DFT results

formula  case  functional  remark  energy relative to 0.75 perovskite PbTiO3 + 0.25 perovskite PbZrO3 [meV per formula unit]
Zr-substituted perovskite PbTiO3 (2 Zr on Ti sites per 8 formula units)  one quasi-random cell, stress-free  GGA-PBEsol  not checked against measurements; functionals give different forms of the perovskite cell  28.4